Computed values

Within r2SCAN+rVV10, AlEt3 adsorbed on α-cristobalite SiO2(101) with 2.4 OSiMe3 and 2.4 OH per nm² (coverage 0.61 per nm², intact) (remark: distant slab atoms move, so it may depend on the cell's size; one of several forms of this termination) is found to have a shortest bond from adsorbate Al to surface O of 2.00 Å and a largest change in Al-C bond length on adsorption of 0.020 Å.